DFT results

At the DFT-r2SCAN level, Al substituting for Zn (site 5 of 6) in Zn6STe5 (Pm) (1 in 12) shows an energy of substitution of 1.29 eV.
At the DFT-HSE06 level, W_Ti (site 2 of 3) in orthorhombic Ti₅Pd (Cmmm) (1/20 substitution) shows an energy of substitution of 0.08 eV.
At the DFT-PBEsol level, Ba_W (5-fold site) in triclinic La₂W₂O₉ (P-1) (1/4 substitution) (remark: doubtful: it relaxed to a cell whose proportions differ from the given one's by over 8%) shows an energy of substitution of 8.38 eV.
At the DFT-PBEsol level, Hg_Zn (8-fold site) in tetragonal Sc₅CoZn₄ (P4/mmm) (1/16 substitution) shows an energy of substitution of -0.24 eV.